## MgBeZnTe3 (Imm2)
HSE12s results
atomic volume: 28.1 Å³/atom

## ScAlO3 (R3c)
PBEsol results
remark: without LO-TO splitting
highest Γ-point phonon frequency: 697 cm⁻¹